Simulation summary

[r²SCAN+rVV10] Y,P-codoped polar orthorhombic Hf0.5Zr0.5O2 (Pca2₁) with 3.12% Y and 3.12% P on the cation sites, stress-free, Hf15Zr15YPO64 SQS supercell, one configuration: Q_Bader(Y), mean = 2.25 e, Q_Bader(Hf), mean = 2.73 e, Q_Bader(Zr), mean = 2.69 e, Q_Bader(P), mean = 3.83 e, Q_Bader(O), mean = -1.36 e